{"compound": "Ag2ZnSiS4", "space_group": "C2", "method": "HSE06 hybrid DFT", "mass per unit volume [g/cm³]": 4.308, "average nearest-neighbor distance ⟨dNN⟩ [Å]": 2.273, "average distance from Ag to its 4 nearest neighbors [Å]": 2.577, "experiment": "Ag2ZnSiS4 (monoclinic, Pc): density 4.366 g/cm³ (calculated from X-ray cell)"}